Calculated properties

r2SCAN+D3(BJ) run on La4H8Br3Cl (space group Pm) finished: hole eff. mass (directional harmonic avg.) = 0.551 mₑ, mixing enthalpy with respect to R-3m LaH2Br and R-3m LaH2Cl = 0.567 meV atom⁻¹
DFT-r2SCAN run on Mn2RuSn (space group F-43m), (110) slab, 4.3 Å film finished: net magnetization = 2.10 μB/atom
DFT-PBEsol run on Na3Sr2CaSb2Bi (space group Amm2) (remark: without LO-TO splitting) finished: highest Γ-point phonon frequency = 206 cm⁻¹
DFT-PBEsol run on Sc3CoIn3Ge2 (space group P31m), aluminum atom occupying a germanium lattice site, 1 in 6 finished: ΔE_sub = 0.60 eV
HSE06+D3 run on ZnTe (space group R-3m), 2D sheet, 2 layers finished: calculated band gap = 1.83 eV; vs experiment: bulk ZnTe (zincblende, F-43m): band gap 2.3 eV
DFT-r2SCAN run on TiWB2 (space group Amm2), neutral boron monovacancy (site 1 of 2), 28-atom cell, from the pure elements finished: formation energy = 3.04 eV
DFT-r2SCAN run on BaSbAs (space group P3m1), (11-20) slab, 9.6 Å film finished: WF = 3.49 eV
DFT-r2SCAN run on D019 Ti3Sn finished: density of states within about 0.4 eV of the Fermi energy = 1.116 states/eV per atom
DFT-PBEsol run on RbNiC2N2Br (space group I4/mmm), neutral rubidium monovacancy, 28-atom cell finished: net magnetic moment of the simulation cell (spin only) = 3 Bohr magnetons, max. atomic spin moment ms = 1.223 Bohr magnetons
DFT-r2SCAN run on AuAgSb (space group F-43m), neutral antimony monovacancy, 24-atom cell, from the pure elements finished: formation energy = 1.58 eV
DFT-r2SCAN run on chalcopyrite ZnGeAs2 (space group I-42d), iron atom occupying a germanium lattice site, 1 in 8 finished: calculated energy separation between the highest filled and lowest empty states = 0.000 eV
r2SCAN+D3(BJ) run on ordered In0.75Ga0.25Te0.125Se0.875 (space group Cm) finished: calculated band gap = 0.84 eV
MACE-MPA-0 (machine-learned potential) run on HfZr5O6 (space group P-62m) (remark: doubtful: it relaxed to a cell whose proportions differ from the given one's by over 8%) finished: ω_max(Γ) of the simulation cell = 509.9 cm⁻¹, mixing enthalpy with respect to P-62m ZrO and P-62m HfO = 15.19 meV atom⁻¹
DFT-r2SCAN run on Ba2PdAu3Ga4 (space group P-4m2), neutral barium monovacancy, 30-atom cell finished: mean radial shift ⟨Δr⟩ of the defect's first neighbours (negative if inward) = -0.051 angstrom, displacement d_max of the most displaced host atom = 0.131 angstrom
DFT-HSE06 run on TaCo2Ni (space group R-3m), (0001) slab, 18.5 Å film (remark: doubtful) finished: WF = 4.68 eV
DFT-PBEsol run on MgY2Rh3 (space group P-3m1) finished: lowest optical phonon frequency at Γ (imaginary shown as negative) = 60.89 cm⁻¹